Simulation summary

We ran G0W0@ωB97X-D3(BJ)//ωB97X-D3(BJ) on gaseous Mo(NtBu)(NH2) (name: amido(tert-butylimido)molybdenum) (remark: not checked against measurements) and found that its electron binding energy of occupied level 1, numbered downward from the highest with degenerate levels taken together is 7.5 eV, its electron binding energy of occupied level 2, numbered downward from the highest with degenerate levels taken together is 7.7 eV, its electron binding energy of occupied level 3, numbered downward from the highest with degenerate levels taken together is 8.1 eV, its electron binding energy of occupied level 4, numbered downward from the highest with degenerate levels taken together is 9.0 eV, its electron binding energy of occupied level 5, numbered downward from the highest with degenerate levels taken together is 9.4 eV and its electron binding energy of occupied level 6, numbered downward from the highest with degenerate levels taken together is 9.4 eV.
When PtSSe (Se-Pt-S from the top) on SnS$_2$ halfway between AbC AcB and AbC BaC stacking (stacking listed bottom to top, anions in uppercase, layers strained to a common in-plane lattice constant) is calculated with HSE06-D3(BJ) on r2SCAN+rVV10 geometries (remark: not checked against measurements; sensitive to the layer spacing, which this method didn't relax), the E$_{tot}$ − E$_{tot}$(AbC AcB stacking) is 24.12 meV per unit cell.
When initially bare rutile GeO2(110), after replacing 5.6 O per nm² by S (1.07 nm² cell) is calculated with r2SCAN+rVV10 (remark: a rebuilt layer, which a real surface needn't reach; from a provisional projection; sensitive to the slab's thickness), the ⟨ICOHP⟩ of intact Ge–O back bonds, before modification, surface Ge sites taking up 1 added S is -5.70 eV and the back-bond strength as mean ICOHP after modification, intact Ge–O bonds of surface Ge bonded to 1 added S is -5.59 eV.
When a Ga atom (bonded to 4 O; 2.53 Å from the defect) at interstitial H (charge -1; as H on metal; nearest metals Zn at 1.6 Å, Zn at 1.8 Å, Ga at 2.5 Å, Zn at 3.1 Å and Zn at 3.3 Å) in amorphous InGaZnO_x (In/Ga/Zn molar ratio 1/3/6) is calculated with HSE06 on r2SCAN geometries (remark: such values missed their lab check; a learned potential made the glass; usually not the lowest form at this charge), the ⁷¹Ga quadrupole coupling constant (C_Q) is -22.1 MHz.